Calculated properties

low-density a-InGaZnO4 model with ρ = 5.53 g·cm⁻³, O atom (neighbours Ga at 1.85 Å (which has 4 O), Ga at 1.90 Å (4 O), In at 2.16 Å (6 O)), quenched sample no. 2, free of defects by HSE06 ΔSCF on r2SCAN geometries (remark: not checked against measurements; a learned potential made the glass) → O 1s chemical shift in binding energy, referenced to the average of all O sites in the defect-free film 0.47 eV